With HSE06+D3(BJ), we obtain for Sn2ZrS4Se2 in #12 (remark: doubtful: it includes the strain energy of another functional's geometry) a formation energy of -0.87 eV atom⁻¹.
With r²SCAN, we obtain for Ca2MgAg4Al3 in #115 an electronic DOS in a window of about ±0.2 eV centered on the Fermi energy of 0.442 states/eV per atom.